At the PBE+D3(BJ) level, WMoS₂Te₂ [Pm] (uniaxially strained by +1.6% along [010]) shows a maximum first-shell bond length around tungsten of 2.948 Å and an average Poisson strain of -0.542 %.
According to HSE06@PBE, K₄HgAs₂ [R-3m] has a calculated Eg^dir of 1.433 eV.